Computed values

Task: estimate the PBEsol result for NbTa2C2 in R-3m, rhombohedral.
Answer: electronic density of states near the Fermi level (within about 0.2 eV) 0.321 states/eV per atom, Hill shear modulus 172.4 GPa, Young's modulus (Voigt–Reuss–Hill average) 429.3 GPa, elastic modulus C11 525.0 GPa, elastic modulus C12 124.4 GPa and elastic modulus C13 180.9 GPa

Task: estimate the SG4 result for TiPd5Sb in P4/mmm, tetragonal.
Answer: electronic density of states near the Fermi level (within about 0.2 eV) 0.587 states/eV per atom

Q: What does LDA+U give for Gd3ScO in Pm-3m, cubic (remark: not the ground state)?
A: The electronic density of states near the Fermi level (within about 0.2 eV) is 0.846 states/eV per atom, the spin polarisation of the electronic states near the Fermi level is -17.26 % and the largest atomic spin magnetic moment is 6.980 Bohr magnetons.

Task: estimate the rSCAN result for Ti2Ag in I4/mmm, tetragonal (-2% uniaxial strain along [100]).
Answer: electronic density of states near the Fermi level (within about 0.2 eV) 0.705 states/eV per atom, mean carrier speed at the Fermi energy 3.332 10⁵ m/s, elastic strain energy 2.567 meV per atom and uniaxial stress (+ tensile, − compressive) -2.204 GPa

Q: What does HSE06 give for Zn3Al in C2/m (+1% biaxial strain in the (010) plane)?
A: The electronic density of states near the Fermi level (within about 0.2 eV) is 0.266 states/eV per atom and the mean carrier speed at the Fermi energy is 14.52 10⁵ m/s.

Q: What does SOGGA give for ScTaMo4 in F-43m?
A: The electronic density of states near the Fermi level (within about 0.2 eV) is 0.491 states/eV per atom.

Q: What does PBEsol give for VMo in Cmm2?
A: The electronic density of states near the Fermi level (within about 0.2 eV) is 0.819 states/eV per atom, the ħω_p (directional average) is 6.922 eV and the ⟨ρλ⟩ (orientational average) is 6.452 10⁻¹⁶ Ω m².

Task: estimate the HSE06 result for Pt2Cu3 in R-3m, rhombohedral (-1.2% biaxial strain in the (0001) plane).
Answer: electronic density of states near the Fermi level (within about 0.2 eV) 0.268 states/eV per atom, elastic strain energy 5.375 meV per atom and direction-averaged in-plane stress σip (positive for tension) -5.538 GPa

Task: estimate the HSE06 result for HfZrRh6 in P4/mmm (on the lattice of HfNbRh6).
Answer: electronic density of states near the Fermi level (within about 0.2 eV) 0.531 states/eV per atom

Q: What does MS-PBEl give for RhNbO4 in Cmmm, orthorhombic?
A: The electronic density of states near the Fermi level (within about 0.2 eV) is 0.135 states/eV per atom.

Q: What does PBEsol give for PbSiGe2 in C2/m (+2% uniaxial strain along [010])?
A: The electronic density of states near the Fermi level (within about 0.2 eV) is 0.079 states/eV per atom, the elastic strain energy is 2.441 meV per atom and the uniaxial stress (+ tensile, − compressive) is 1.511 GPa.

Task: estimate the PBEsol result for Sc2Rh4ZnGa in P4/mmm, tetragonal.
Answer: electronic density of states near the Fermi level (within about 0.2 eV) 0.325 states/eV per atom, Hill shear modulus 78.55 GPa, Young's modulus (Voigt–Reuss–Hill average) 205.5 GPa, elastic modulus C11 289.2 GPa, elastic modulus C12 114.5 GPa and elastic modulus C13 132.3 GPa